[DFT (r2SCAN)] initially clean Cu(111) surface with H at a coverage of 18.2 × 10¹⁴ cm⁻², recoil ejection of H from the surface, kick along the outward normal to the H atom, which has 3 H-Cu bonds to the surface and is outermost, 0.66 nm² cell at 0 K: mean length of its H-Cu bonds to the surface (before the kick) = 1.69 Å, Bader charge of the kicked H (before the kick) = -0.23 e, mean Bader charge of the Cu bonded to it (before the kick) = 0.25 e
[r²SCAN-D4//ωB97X-D3(BJ)] gas-phase dissociative electron attachment e⁻ + RuCp(dmpd) → Ru(dmpd) + Cp⁻, dmpd: 2,4-dimethylpentadienyl (remark: not checked against measurements): thermochemical threshold energy at 0 K = 3.52 eV
[ωB97M-V/SMD//B3LYP-D4 with no outer waters] aqueous [Si(C4H4O6)(OH)3]⁻, trigonal bipyramidal, singlet, ligand bound by 1 alcohol O and 1 carboxyl O, protonated at alcohol O and carboxyl O; ligand, in any protonation state: L-tartrate: Wiberg bond order from Si to the ligand's alcohol O = 0.63, Wiberg bond order from Si to the ligand's carboxyl O = 0.39, lowest Wiberg bond order from Si to hydroxide = 0.63, highest Wiberg bond order from Si to hydroxide = 0.70
[DFT (r2SCAN)] a-InGaZnO (In:Ga:Zn = 1:3:2), Ga atom (with a share of the trapped electrons; neighbours O at 1.88, 1.90 and 1.98 Å; nearest metal Ga at 2.57 Å; 1.41 Å from the defect) at an O vacancy (charge 0; the missing O was bonded to 3 Ga; nearest metals Ga at 1.4 Å, Ga at 1.7 Å, Ga at 1.9 Å, Zn at 3.5 Å and Zn at 3.5 Å) (remark: not checked against measurements; a learned potential made the glass; with the core hole its sign may differ): initial-state Ga 1s binding-energy shift (relative to its element's mean in the defect-free film) = 0.36 eV, initial-state Ga 1s binding-energy shift (relative to the same atom without the defect) = 0.27 eV
[DFT (r2SCAN)] Al3 Sc1 (space group Pm3̄m), vacancy-mediated Mn diffusion, on Al's site, paired with a vacancy of Al: Bader charge of Mn (at the transition state) = -0.27 e, magnetic moment of Mn (at the transition state) = 3.88 μB, relaxation volume (at the transition state) = 3.8 Å³, shortest Mn-Al distance (at the transition state) = 2.79 Å, shortest Mn-Sc distance (at the transition state) = 2.93 Å
[DD-r²SCAN] InGaZnO4 (space group P2/m), interstitial F, with its cations ordered, net spin 1 μB at charge 0 and 0 μB at charge -1 (remark: one vibration describes it poorly; such values missed their lab check): Huang Rhys factor (charge 0, from the geometry of charge -1) = 47, effective phonon energy (charge 0, along the 0/-1 configuration coordinate) = 21 meV, Huang Rhys factor (charge -1, from the geometry of charge 0) = 66, effective phonon energy (charge -1, along the 0/-1 configuration coordinate) = 27 meV
[harmonic transition-state theory on RPBE//rev-vdW-DF2] loss of SiCl₂ from cyclo[CH(SiCl₂)CHCHCHCH](a) to give Cp(a) + SiCl₂(a) on tetragonal-phase MoSi₂ (Si-terminated (112) surface) (remark: the surface itself rearranges): log10 of the forward rate constant in s⁻¹ (200 °C) = 2.3, log10 of the forward rate constant in s⁻¹ (300 °C) = 4.4, log10 of the forward rate constant in s⁻¹ (400 °C) = 5.8, log10 of the backward rate constant in s⁻¹ (300 °C, per site at unit coverages) = 5.6
[RPBE//rev-vdW-DF2] the reaction CH3C(CH)CH* → CH3C(C)CH* + H* on N-terminated ε-TaN(10-11) (remark: the barrier may be far too high, as the path may not begin at the reactant's lowest pose): activation barrier from the adsorbed reactant = 0.97 eV